{"formula": "ThPd (001) surface", "sg": "Pnma", "case": "film thickness 11.6 Å", "xc": "r2SCAN meta-GGA", "work function [eV]": 2.99}
{"formula": "AgCuIn4", "sg": "Cmme", "case": "(110) surface, 9.4 Å film", "xc": "DFT (PBEsol)", "work function [eV]": 4.13}
{"formula": "L11 NiCu (101̄0) surface", "case": "film thickness 5.7 Å", "xc": "DFT (PBEsol)", "work function [eV]": 4.85}
{"formula": "LiNiSSe (112̄0) surface", "sg": "P3m1", "case": "film thickness 5.2 Å", "xc": "DFT (PBEsol)", "work function [eV]": 4.80}
{"formula": "PtCu₂Al₂ (001) surface", "sg": "C2/m", "case": "film thickness 17.8 Å", "xc": "DFT (PBEsol)", "work function [eV]": 3.86}
{"formula": "W₆C₅ (110) surface", "sg": "C2/m", "case": "film thickness 13.1 Å", "xc": "r2SCAN meta-GGA", "work function [eV]": 4.23}
{"formula": "HfO₂ (hafnium dioxide)", "case": "(100) film, thickness of about 7 Å, with substitution of the outermost O by Se", "xc": "DFT (PBEsol)", "remark": "doubtful", "work function [eV]": 3.91}
{"formula": "TiNbN2", "sg": "P3m1", "case": "(11-20) surface, 9.6 Å film", "xc": "DFT (PBE)", "work function [eV]": 3.46}
{"formula": "TiMnZnPb (110) surface", "sg": "Pmm2", "case": "film thickness 7.1 Å", "xc": "DFT (PBEsol)", "remark": "doubtful", "work function [eV]": 4.19}
{"formula": "CrF₂ (chromous fluoride)", "sg": "P2₁/c", "case": "(010) slab, film thickness 11.6 Å", "xc": "SCAN", "work function [eV]": 3.92}
{"formula": "CuO (copper monoxide)", "case": "sheet", "xc": "DFT (PBEsol)", "work function [eV]": 4.96}
{"formula": "TiAl2", "sg": "Cmmm", "case": "(010) surface, 12.1 Å film", "xc": "r2SCAN meta-GGA", "work function [eV]": 4.35}
{"formula": "Hf₄N₃ (100) surface", "sg": "I4/mmm", "case": "film thickness 11.2 Å", "xc": "DFT (PBEsol)", "work function [eV]": 2.86}
{"formula": "LaY (101̄0) surface", "sg": "P6₃/mmc", "case": "film thickness 6.4 Å", "xc": "DFT (PBEsol)", "work function [eV]": 3.18}
{"formula": "HfTa₂C₃ (110) surface", "sg": "I4/mmm", "case": "film thickness 9.0 Å", "xc": "DFT (PBEsol)", "work function [eV]": 3.43}
{"formula": "Hf₂ZrSeS₅", "case": "neutral vacant S site (site 1 of 3) in a sheet, 36-atom host supercell", "xc": "DFT (PBEsol)", "work function [eV]": 5.00}
{"formula": "ordered In₀.₅Ga₀.₅N (101̄0) surface", "sg": "R3̄m", "case": "film thickness 5.5 Å", "xc": "DFT (PBE)", "work function [eV]": 4.79}
{"formula": "InAl3", "sg": "P63/mmc", "case": "(0001) surface, 10.3 Å film", "xc": "AM05", "work function [eV]": 3.98}
{"formula": "SrCu2O3", "sg": "Pmmn", "case": "(100) surface, 9.9 Å film", "xc": "r2SCAN meta-GGA", "work function [eV]": 4.24}
{"formula": "CrB-type scandium monosilicide (001) surface", "sg": "Cmcm", "case": "film thickness 9.1 Å", "xc": "DFT (PBE)", "work function [eV]": 3.77}
{"formula": "InSb3Te6", "case": "Cl substituting for Te (site 5 of 6) in a sheet, 1 in 12", "xc": "DFT-LDA", "remark": "doubtful", "work function [eV]": 4.85}
{"formula": "Ni3In2Sb2", "case": "(001) film, about 10 Å thick (on the ordered crystal's own axes), with Cu for the outermost Ni", "xc": "DFT (PBE)", "work function [eV]": 4.40}
{"formula": "La (lanthanum metal)", "case": "(0001) film, with a thickness of about 9 Å", "xc": "WC", "work function [eV]": 2.32}
{"formula": "TiMoN₂ (101̄0) surface", "sg": "P3̄m1", "case": "film thickness 7.4 Å", "xc": "DFT (PBE)", "work function [eV]": 4.21}
{"formula": "GaPb₂Sn₂ (100) surface", "sg": "P2/c", "case": "film thickness 12.2 Å", "xc": "DFT (PBEsol)", "work function [eV]": 3.85}
{"formula": "1T-TiSe2", "sg": "P-3m1", "case": "sheet, 4 layers", "xc": "rev-vdW-DF2", "work function [eV]": 5.54}
{"formula": "theta-TaN", "sg": "P-6m2", "case": "(11-20) surface, 10.2 Å film", "xc": "DFT (PBEsol)", "work function [eV]": 4.50, "observed": "TaN (phase not stated): work function = 4.3 eV (film, approximate, gate metal)"}
{"formula": "WMo₂Si₆ (001) surface", "sg": "C222", "case": "film thickness 13.2 Å", "xc": "optB86b-vdW", "work function [eV]": 4.39}
{"formula": "L12 MnNi₃ (111) surface", "case": "film thickness 4.1 Å", "xc": "DFT (PBE)", "work function [eV]": 4.74}
{"formula": "BaMg2", "case": "(10-10) film, about 11 Å thick", "xc": "DFT (PBEsol)", "work function [eV]": 2.46}
{"formula": "L12 Pt₃Mn (111) surface", "case": "film thickness 9.1 Å", "xc": "r2SCAN meta-GGA", "work function [eV]": 5.11}
{"formula": "CsCl-type HfCo (110) surface", "case": "film thickness 6.7 Å", "xc": "PW91", "work function [eV]": 3.73}